{"compound": "H interstitial in an amorphous In-Ga mixed oxide (In:Ga = 1:2 by moles of metal)", "system": "180-atom supercell, sample 2", "method": "r²SCAN + transition-state theory", "remark": "a learned potential made the glass; not checked against measurements", "DH/DD at 100 °C": 1.7, "DH/DD at 200 °C": 1.7, "DH/DD at 300 °C": 1.7}
{"compound": "interstitial H in amorphous InGaZnO4 of low density (5.24 g/cm³)", "system": "168-atom sample no. 8", "method": "r²SCAN + transition-state theory", "remark": "a learned potential made the glass; not checked against measurements", "DH/DD at 100 °C": 1.0, "DH/DD at 200 °C": 1.1, "DH/DD at 300 °C": 1.1, "DH/DD at 400 °C": 1.2}
{"compound": "a-In-Al-Zn-O (In:Al:Zn = 3:1:2) containing an H_i defect", "system": "154-atom supercell, sample 5", "method": "r²SCAN + transition-state theory", "remark": "a learned potential made the glass; not checked against measurements", "DH/DD at 100 °C": 3.0, "DH/DD at 200 °C": 2.3, "DH/DD at 300 °C": 1.9, "DH/DD at 400 °C": 1.7}